DFT results

Formula, Case, Theory, Remark, IIR per cell (E ⊥ surface) [km/mol]
"hydroxylated α-cristobalite SiO2(101) (single silanols, 4.9 OH/nm²)", "band of the antisymmetric C-H stretch of CH3 bonded to C (4 modes per cell) at the reacting site after the step O-HfCl3* + iPrOH → O-HfCl2(OiPr)* + HCl (earlier: HfCl4 binds at O-H and loses Cl as HCl), 1.6 nm² supercell", r²SCAN+rVV10, not checked against measurements; the product may have lower forms, 27